First-principles data

crystal & space group & system & functional & remark & result \\
\hline
PtIr₂V₃ (100) & P4/mmm, tetragonal & top layer Ir₂Pt, then 3 V and, on the other side, top layer 3 V, then Ir₂Pt & r²SCAN & - & mean surface energy 2.83 J/m²; mean tensile surface stress averaged over directions 0.8 N/m \\
GeAsSe & Pnna, orthorhombic & self-trapped hole (STH) & r2SCAN+rVV10 & no self-trapped carrier was found & trapping energy 0.00 eV \\